DFT results

crystal & space group & case & method & result \\
\hline
Ga$_{4}$Au$_{4}$Se$_{6}$TeS & Amm2 & constrained to the In$_{4}$Ga$_{4}$Se$_{6}$TeS lattice & PBE & average nearest-neighbour interatomic distance 2.512 Å; average distance from the Au site to its 10 nearest neighbors 3.329 Å \\
beta-Zr$_{2}$N$_{2}$S & - & +3% uniaxial deformation along [1$\bar{1}$00], cell otherwise fixed & LDA & average nearest-neighbour interatomic distance 2.262 Å; shortest Zr–neighbor distance in the first coordination shell 2.130 Å; longest Zr–neighbour distance in the first coordination sphere 2.149 Å \\
Si$_{2}$C$_{3}$ & I$\bar{4}$m2 & +2.4% uniaxial deformation along [001], cell otherwise fixed & r2SCAN & average nearest-neighbour interatomic distance 1.831 Å; shortest Si–neighbor distance in the first coordination shell 1.869 Å; longest Si–neighbour distance in the first coordination sphere 1.875 Å \\
SnNiCu$_{2}$Se$_{4}$ & I$\bar{4}$ & ε$_{biax}$ = +1.5% in the (110) plane, all other strains zero & PBEsol & average nearest-neighbour interatomic distance 2.373 Å; shortest Sn–neighbor distance in the first coordination shell 2.633 Å; longest Sn–neighbour distance in the first coordination sphere 2.644 Å \\
Al$_{2}$MgO$_{4}$ & Fd$\bar{3}$m & constrained to the MgGa$_{2}$O$_{4}$ lattice & PBEsol & average nearest-neighbour interatomic distance 1.983 Å; average distance from the Al site to its 6 nearest neighbors 1.976 Å \\
PtCuSn2 & P-3m1 & +2% biaxial strain in the (0001) plane, other dimensions held & LDA & average nearest-neighbour interatomic distance 2.660 Å; shortest Sn–neighbor distance in the first coordination shell 2.723 Å; longest Sn–neighbour distance in the first coordination sphere 2.726 Å \\
vacancy-ordered double perovskite SnCs$_{2}$Cl$_{6}$ & - & ε$_{biax}$ = +2.4% in the (001) plane, all other strains zero & r2SCAN & average nearest-neighbour interatomic distance 2.746 Å; shortest Cs–neighbor distance in the first coordination shell 3.758 Å; longest Cs–neighbour distance in the first coordination sphere 3.799 Å \\
Mg2Pb & Fm-3m & +3% uniaxial strain along [001], other dimensions held & PBEsol & average nearest-neighbour interatomic distance 2.987 Å; shortest Mg–neighbor distance in the first coordination shell 2.987 Å; longest Mg–neighbour distance in the first coordination sphere 2.987 Å \\